Calculated properties

| Compound | Symmetry | Theory | Magnetic moment [μB/atom] |
|---|---|---|---|
| Sr2CuIrO6 | I4/m | r2SCAN | 0.00 |
| CsMnPO3F3 | P21 | r2SCAN+U | 0.00 |
| Tl3Cd2NpSe6 | C2/m | r2SCAN+rVV10 | 0.00 |
| Cs2CaCu3F12 | R-3m | r2SCAN | 0.08 |
| BaY3Ru | Pmma | r2SCAN | 0.12 |
| Li3CeBi2Se6 | C2/m | r2SCAN | 0.08 |
| GdSn2 | Cmcm | r2SCAN | 0.00 |
| WCrRuPt | Pmmm | r2SCAN | 0.00 |
| YMnGa6 | P4/mmm | r2SCAN | 0.00 |
| FeCuGe | P4/nmm | r2SCAN | 0.76 |
| Li2NiCr3O8 | R-3m | r2SCAN+U | 0.57 |
| PdRhF6 | R-3 | r2SCAN | 0.00 |
| Mn2FeMoO6 | P1 | r2SCAN+U | 0.40 |
| VNi2Rh5 | Fmm2 | r2SCAN | 0.39 |
| PbCrTcO6 | P312 | r2SCAN | 0.33 |
| Fe4Pd3Pt2 | C2/m | r2SCAN | 1.60 |